With r²SCAN, we obtain for recoil-free γ-ray resonance absorption by tin-119 in YAu₄Sn (space group P6/mmm) a Sn Mössbauer isomer shift with respect to CaSnO₃ or SnO₂ of 2.46 mm/s, a nuclear quadrupole splitting of Sn of 1.79 mm/s, an electric field gradient V_zz at Sn of -21.5 ×10²¹ V/m² and an asymmetry parameter of the electric field gradient at Sn of 0.00.
Calculations on recoil-free γ-ray resonance absorption by tin-119 in Hf₆PtSn₂ (space group P6̄2m) with r²SCAN yield a Sn Mössbauer isomer shift with respect to CaSnO₃ or SnO₂ of 1.63 mm/s, a nuclear quadrupole splitting of Sn of -1.05 mm/s, an electric field gradient V_zz at Sn of 12.7 ×10²¹ V/m² and an asymmetry parameter of the electric field gradient at Sn of 0.00.
Calculations on recoil-free γ-ray resonance absorption by tin-119 in C₈H₁₇Cl₄N₃O₄Sn (space group Ima2) with r2SCAN+rVV10 yield a Sn Mössbauer isomer shift with respect to CaSnO₃ or SnO₂ of 0.52 mm/s, a nuclear quadrupole splitting of Sn of 0.20 mm/s, an electric field gradient V_zz at Sn of -2.34 ×10²¹ V/m² and an asymmetry parameter of the electric field gradient at Sn of 0.51.
Calculations on recoil-free γ-ray resonance absorption by tin-119 in Au₄SnBi₂Sb (space group I4/mmm) with r2SCAN+rVV10 yield a Sn Mössbauer isomer shift with respect to CaSnO₃ or SnO₂ of 2.51 mm/s, a nuclear quadrupole splitting of Sn of 0.32 mm/s, an electric field gradient V_zz at Sn of -3.91 ×10²¹ V/m² and an asymmetry parameter of the electric field gradient at Sn of 0.00.
With r²SCAN, we obtain for recoil-free γ-ray resonance absorption by tin-119 in MgSn₄ (space group I4/mmm) a Sn Mössbauer isomer shift with respect to CaSnO₃ or SnO₂ of 2.27 mm/s, a nuclear quadrupole splitting of Sn of 1.09 mm/s, an electric field gradient V_zz at Sn of -12.0 ×10²¹ V/m² and an asymmetry parameter of the electric field gradient at Sn of 0.75.
With r²SCAN, we obtain for recoil-free γ-ray resonance absorption by tin-119 in Y₃Ga₅SnO₁₄ (space group P321) a Sn Mössbauer isomer shift with respect to CaSnO₃ or SnO₂ of 0.13 mm/s, a nuclear quadrupole splitting of Sn of 0.43 mm/s, an electric field gradient V_zz at Sn of -5.13 ×10²¹ V/m² and an asymmetry parameter of the electric field gradient at Sn of 0.00.
Calculations on the 119Sn Mössbauer spectrum of C20H36Sn2 (space group P-1) with r2SCAN+rVV10 yield a Sn Mössbauer isomer shift with respect to CaSnO₃ or SnO₂ of 1.33 mm/s, a nuclear quadrupole splitting of Sn of -0.97 mm/s, an electric field gradient V_zz at Sn of 11.4 ×10²¹ V/m² and an asymmetry parameter of the electric field gradient at Sn of 0.40.
With r²SCAN, we obtain for recoil-free γ-ray resonance absorption by tin-119 in Ba₂Pd₆SnAs (space group R3̄m) a Sn Mössbauer isomer shift with respect to CaSnO₃ or SnO₂ of 1.58 mm/s, a nuclear quadrupole splitting of Sn of 1.87 mm/s, an electric field gradient V_zz at Sn of -22.6 ×10²¹ V/m² and an asymmetry parameter of the electric field gradient at Sn of 0.00.